## MgAgSn2 (P4/mmm)
r2SCAN+rVV10 results
density of states within about 0.2 eV of the Fermi level: 0.330 states/eV per atom
mean Fermi velocity: 11.03 10⁵ m/s

## ordered TiS1.5Te0.5 (P3m1)
rVV10 results
lowest optical phonon at the zone centre (negative if imaginary): 30.52 cm⁻¹